Computed values

Q: What does r2SCAN+rVV10 give for cubic zinc-blende ZnO with 8.33% of the cations substituted by Li and 8.33% by Sc (cell and ions relaxed to zero stress, single Zn$_{40}$Li$_{4}$Sc$_{4}$O$_{48}$ SQS cell)?
A: The average AIM (Bader) charge of Zn is 1.27 e, the average AIM (Bader) charge of Sc is 2.00 e, the average AIM (Bader) charge of Li is 0.89 e and the average AIM (Bader) charge of O is -1.30 e.

Task: estimate the r2SCAN+rVV10 result for Zn-Mo co-doped m-ZrO$_{2}$ (P21/c), 6.25 cat% Zn and 6.25 cat% Mo (cell and ions relaxed to zero stress, single Zr$_{28}$Zn$_{2}$Mo$_{2}$O$_{64}$ SQS cell).
Answer: average AIM (Bader) charge of Zn 1.41 e, average AIM (Bader) charge of Zr 2.68 e, average AIM (Bader) charge of Mo 2.85 e and average AIM (Bader) charge of O -1.31 e